First-principles data

Crystal & System & Functional & Result \\
\hline
the second intermediate in the aqueous cleavage of the Ge-Sn bond of GeH3-SnH3 (a cluster model of GeSn) by HF2⁻ & 3 further explicit waters, etchant at 1 mol/L, direct path with no adduct; at this point: with the bond broken and a new group on the center & ωB97M-V/SMD//B3LYP-D4 & intrinsic atomic orbital charge on the central Ge 0.84 e; intrinsic atomic orbital charge on the leaving Sn -0.16 e \\
second intermediate in the aqueous cleavage of the Ge-Ge bond of Ge(OH)3-GeH3 (a cluster model of germanium) by HF & 3 further explicit waters, etchant at 1 mol/L, associative path; at this point: with the bond broken and a new group on the center & ωB97M-V/SMD//B3LYP-D4 & intrinsic atomic orbital charge on the central Ge 1.86 e; intrinsic atomic orbital charge on the leaving Ge -0.32 e; Ge-F Wiberg bond order (new bond) 0.64 \\
intermediate in the aqueous cleavage of the Ge-Ge bond of Ge(GeH3)3-GeH3 (a cluster model of germanium) by OH⁻ & 3 further explicit waters, etchant at 1 mol/L, direct path with no adduct; at this point: with the bond broken and a new group on the center & ωB97M-V/SMD//B3LYP-D4 & intrinsic atomic orbital charge on the central Ge 0.42 e; intrinsic atomic orbital charge on the leaving Ge -0.40 e; Ge-O Wiberg bond order (new bond) 0.71 \\
the second transition state in the aqueous cleavage of the Ge-Si bond of GeH2(SiH3)-SiH3 (a cluster model of SiGe) by NH3 & 3 further explicit waters, etchant at 1 mol/L, direct path with no adduct; at this point: 2 H transfers & ωB97M-V/SMD//B3LYP-D4 & intrinsic atomic orbital charge on the central Ge 0.57 e; intrinsic atomic orbital charge on the leaving Si 0.03 e \\
the third transition state in the aqueous cleavage of the Ge-Sn bond of Ge(OH)3-SnH3 (a cluster model of GeSn) by HF & 3 further explicit waters, etchant at 1 mol/L, associative path; at this point: H transfer & ωB97M-V/SMD//B3LYP-D4 & intrinsic atomic orbital charge on the central Ge 1.85 e; intrinsic atomic orbital charge on the leaving Sn 0.15 e \\
second intermediate in the aqueous cleavage of the Ge-Ge bond of GeH(GeH3)F-GeH3 (a cluster model of germanium) by water & 3 further explicit waters, in pure water, associative path; at this point: with the bond broken and a new group on the center & ωB97M-V/SMD//B3LYP-D4 & intrinsic atomic orbital charge on the central Ge 1.09 e; intrinsic atomic orbital charge on the leaving Ge -0.32 e; Ge-O Wiberg bond order (new bond) 0.77 \\
the fourth transition state in the aqueous cleavage of the Ge-Ge bond of Ge(OH)2-Ge on an edge of a ten-atom cage cut from germanium and capped with H, as on a (100) face (a cluster model of germanium) by HF & 3 further explicit waters, etchant at 1 mol/L, associative path; at this point: H transfer & ωB97M-V/SMD//B3LYP-D4 & intrinsic atomic orbital charge on the central Ge 1.39 e; intrinsic atomic orbital charge on the leaving Ge -0.25 e \\
third transition state in the aqueous oxidation of the Ge-Si bond of GeH(GeH3)2-SiH3 (a cluster model of SiGe) by HO2⁻ & 3 further explicit waters, etchant at 1 mol/L, multistep oxidation; at this point: Ge-O forms and O-O breaks & ωB97M-V/SMD//B3LYP-D4 & intrinsic atomic orbital charge on the central Ge -0.36 e; intrinsic atomic orbital charge on the leaving Si 1.03 e; Ge-O Wiberg bond order (forming bond) 0.12 \\